r2SCAN run on rhombohedral Ga4 Ir2 La1 Ru1 (R-3m) finished: minimum Ru–Ga interatomic distance = 2.51 Å, minimum Ir–Ga interatomic distance = 2.54 Å, minimum La–Ga interatomic distance = 3.12 Å
r2SCAN+U+rVV10 shifted to the HSE06 gap run on rhombohedral Hg1 I6 Mn1 Na2 (R3) finished: long-wavelength refractive index = 2.12, high-frequency dielectric constant ε∞ = 4.51, RI at 589 nm = 2.27, birefringence in the long-wavelength limit = 0.054, 589 nm birefringence = 0.084, direct optical absorption onset E_onset at 1 μm⁻¹ = 2.71 eV